Within HSE06 on r2SCAN+rVV10 geometries, polar orthorhombic (Pca21) ZrO2 with Ba on 3.12% of the cation sites and compensating vacancies on 1.56% of the O sites ((111) film at 0% biaxial strain, one quasi-random Zr31BaO63 cell, uniform polarization reversal with the polar and spacer layers swapping roles) (remark: not checked against measurements) is found to have a polarisation switching barrier of 49.3 meV per formula unit. dissociative ionization of gas-phase V(O)H by electron impact to give VH⁺ + O + 2e⁻ was studied in PBE0-D3(BJ)//ωB97X-D3(BJ) (remark: not checked against measurements), where its thermochemical threshold E_th(0 K) equals 13.19 eV. Within DD-RSH-CAM, H in an interstitial position in trigonal Te in P3_121 is found to have a minimum H–Te interatomic distance in charge state +1 of 1.71 Å and a minimum H–Te interatomic distance in charge state -1 of 1.89 Å. Within HSE06 on r2SCAN+rVV10 geometries, w-GaN:(Be,O) with Be substituting 2.08% of cations and O substituting 2.08% of anions (zero stress, one Ga47BeN47O special quasirandom structure (SQS)) (remark: this method missed its lab check) is found to have a calculated energy band gap (counting any defect levels) of 3.29 eV.